Calculated properties

C<sub>18</sub>H<sub>18</sub>Cl<sub>2</sub>N<sub>2</sub>O<sub>2</sub> (P-1) by r2SCAN+rVV10 → modulus of rigidity 4.1 GPa, E 11.1 GPa, ν 0.35, mass per unit volume 1.51 g cm⁻³, B 12.3 GPa, Ranganathan–Ostoja-Starzewski anisotropy index 5.1